Computed values

compound & space group & case & functional & remark & result \\
\hline
corundum-type Mg$_{4}$Nb$_{2}$O$_{9}$ & - & vacant Mg site (Va$_{Mg}$), 4d (1/3, 2/3, z) with z = 0.02 & HSE06 & - & (2+/+) level relative to the valence band maximum 0.74 eV; (2+/+) level's depth below the conduction band minimum 4.53 eV \\
Sr2CoTaO6 & Fm-3m & Co vacancy & r2SCAN with HSE06 band edges & further charges may be stable & (+/3-) level relative to the valence band maximum 1.23 eV; (+/3-) level's depth below the conduction band minimum 2.75 eV \\
Zn$_{3}$In$_{2}$Cl$_{8}$ & No. 12 & - & HSE06 & - & theoretical E$_{g}$ (1L) 4.87 eV \\
yttrium aluminium monoclinic (YAM) & - & H interstitial (H$_{i}$), growth conditions most conducive to defect formation & r2SCAN with HSE06 band edges & further charges may be stable & defect formation energy with E$_{F}$ halfway between the VBM and CBM 0.55 eV \\
Ag2GeO3 & Cmc21 & (110) surface, ending in Ag over O, from the bulk band edges & r²SCAN & - & electron affinity 6.04 eV \\
La$_{2}$RhN$_{3}$ & No. 71 & (011) face, terminated by a half layer of N over La & r²SCAN & - & vacuum work function 2.86 eV \\
monoclinic zirconia & No. 14 & Al–Mg defect pair (Al$_{Zr}$–Mg$_{Zr}$) & PBE0 & the host may rearrange around Al_Zr–Mg_Zr(+2); the host may rearrange around Al_Zr(+1); the host may rearrange around Mg_Zr(+1) & pair binding energy (Al$_{Zr}^{+}$ + Mg$_{Zr}^{+}$ -> (Al$_{Zr}$–Mg$_{Zr}$)$^{2+}$, positive if bound) 0.86 eV \\
Ca$_{2}$MnSbO$_{6}$ & No. 11 & neutral vacant Sb site (Va$_{Sb}$), in the antimony-rich limit & r2SCAN+U & - & formation energy 6.42 eV \\
Tl$_{9}$SmTe$_{6}$ & No. 87 & neutral vacant Te site (Va$_{Te}$), Wyckoff position 8h (0.17, 0.65, 0), in the Te-rich limit & r2SCAN+rVV10 & - & formation energy 2.65 eV \\
4H-silicon carbide & - & substitutional Y on the C site (Y$_{C}$), site 2a: 0 0 0.19 & r2SCAN with HSE06 band edges & further charges may be stable & E$_{ZPL}$ (hole capture, initial charge -1) 2.61 eV; lattice reorganization energy λ (h⁺ capture, initial q = -1) 0.26 eV; mean phonon energy of the q → q + 1 hole-capture transition with q = -1 73 meV; lower bound on the Huang–Rhys factor S for hole capture in charge state -1 3.6; classical barrier ΔE$_{b}$ for non-radiative hole capture in the -1 charge state 5.29 eV; luminescence peak if a centre of charge -1 captures a hole radiatively 2.35 eV \\
IGZO & No. 10 & N–vacancy defect pair (N$_{O}$–Va$_{O}$), ordered alloy structure & r²SCAN & - & (2+/+) level relative to the valence band maximum 0.11 eV; (+/-) level relative to the valence band maximum 1.89 eV \\
ordered Sr$_{0.5}$Ca$_{0.5}$Ge & No. 26 & (010) face, terminated by CaGe over SrGe & r²SCAN & - & vacuum work function 3.13 eV \\
β-silicon nitride & No. 176 & Mg–Ti defect pair (Mg$_{Si}$–Ti$_{Si}$) & r²SCAN & - & pair binding energy (Mg$_{Si}^{0}$ + Ti$_{Si}^{0}$ -> (Mg$_{Si}$–Ti$_{Si}$)$^{0}$, positive if bound) 0.06 eV; pair binding energy (Mg$_{Si}^{-}$ + Ti$_{Si}^{0}$ -> (Mg$_{Si}$–Ti$_{Si}$)$^{-}$, positive if bound) 0.08 eV; pair binding energy (Mg$_{Si}^{2-}$ + Ti$_{Si}^{0}$ -> (Mg$_{Si}$–Ti$_{Si}$)$^{2-}$, positive if bound) 0.16 eV \\
BaSr$_{2}$GaO$_{4}$F & No. 140 & (112) face, terminated by a half layer of Ga$_{2}$F$_{2}$ over O & r²SCAN & - & filled surface-state level above E$_{v}$ 0.27 eV; empty surface state depth below E$_{C}$ 1.02 eV; tensile surface stress τ averaged over in-plane directions 0.9 N/m \\
Ba$_{2}$Cu(PO$_{4}$)$_{2}$ & No. 12 & (001) face, terminated by O over O and Ba & r²SCAN & - & surface energy σ 0.37 J/m² \\
CaIn & I4/mmm & (110) surface, ending in In over 2 Ca & r²SCAN & - & vacuum work function 3.32 eV \\